First-principles data

δ-AuSn (space group P63/mmc), Li at the Au position, 1/16 substitution by r2SCAN => lattice parameter a 4.352 angstrom, c lattice constant 5.574 angstrom, ⟨dNN⟩ (dopant site, 8-fold coordination) 2.823 angstrom, change in average atomic volume -0.612 %
TaMn5Al4 (space group P4/mmm) by r2SCAN => lattice parameter a 3.056 angstrom, c lattice constant 14.44 angstrom
chalcopyrite CdSiAs2 (space group I-42d), Ag substituting for Si, 1 in 8 by r2SCAN => lattice parameter a 5.897 angstrom, c lattice constant 11.17 angstrom, ⟨dNN⟩ (dopant site, 4-fold coordination) 2.525 angstrom, change in average atomic volume 1.400 %
Cr3Fe3GeAs2 (space group P31m), Au at the Fe position, 1/9 substitution by PBEsol (remark: doubtful) => lattice parameter a 6.008 angstrom, c lattice constant 3.678 angstrom, ⟨dNN⟩ (dopant site, 12-fold coordination) 2.697 angstrom, change in average atomic volume 3.548 %
Mg3Pd4Al2 (space group P-3m1), Ni at the Pd position (8-fold site), 1/16 substitution by r2SCAN => lattice parameter a 4.358 angstrom, c lattice constant 8.357 angstrom, ⟨dNN⟩ (dopant site, 8-fold coordination) 2.606 angstrom, change in average atomic volume -0.757 %
Mg2Sc2Ag3Zn (space group P-4m2), Cd substituting for Mg, 25% Cd by r2SCAN => lattice parameter a 4.715 angstrom, c lattice constant 6.681 angstrom, ⟨dNN⟩ (dopant site, 8-fold coordination) 2.934 angstrom, change in average atomic volume -0.012 %
Mg3Pt3Zn2 (space group P63/mcm), Ga at the Zn position, 1/8 substitution by r2SCAN => lattice parameter a 7.689 angstrom, c lattice constant 5.129 angstrom, ⟨dNN⟩ (dopant site, 8-fold coordination) 2.647 angstrom, change in average atomic volume 0.194 %
YZrBi (space group I4/mmm), Sn at the Bi position, 1/10 substitution by r2SCAN => lattice parameter a 4.333 angstrom, c lattice constant 16.95 angstrom, ⟨dNN⟩ (dopant site, 9-fold coordination) 3.107 angstrom, change in average atomic volume -0.187 %
In5GaP3As3 (space group Pmm2), N at the P position (site 3 of 3), 1/6 substitution by r2SCAN => lattice parameter a 4.135 angstrom, cell parameter along the b axis 4.144 angstrom, c lattice constant 17.55 angstrom, ⟨dNN⟩ (dopant site, 4-fold coordination) 2.239 angstrom, change in average atomic volume -4.019 %
Cd3HgS3Se (space group R3m), Al at the Hg position, 1/4 substitution by r2SCAN => lattice parameter a 4.209 angstrom, c lattice constant 41.11 angstrom, ⟨dNN⟩ (dopant site, 4-fold coordination) 2.335 angstrom, change in average atomic volume -0.685 %
pyrite-type PbO2, Rh at the Pb position, 1/8 substitution by r2SCAN => lattice parameter a 5.318 angstrom, ⟨dNN⟩ (dopant site, 6-fold coordination) 2.003 angstrom, change in average atomic volume -2.734 %
BiSbAs2 (space group Pm) by r2SCAN => lattice parameter a 4.477 angstrom, cell parameter along the b axis 4.121 angstrom, c lattice constant 6.092 angstrom